Calculated properties

crystal  case  method  remark  isotropic ¹¹⁵In hyperfine coupling a [MHz]  axial ¹¹⁵In hyperfine coupling b (A∥ = a + 2b) [MHz]
bixbyite diindium trioxide  fluorine–gallium defect pair (F_{i}–Ga_{In}), charge 0, spin 1/2, on the In site with 6 O at a mean 2.18 Å, about C1 symmetry, nucleus: In with 6 O at 2.13 to 2.24 Å, 4.47 Å from the atom with the most spin  PBEsol on HSE06 geometries  the isotropic part lacks core polarization  -36.3  4.11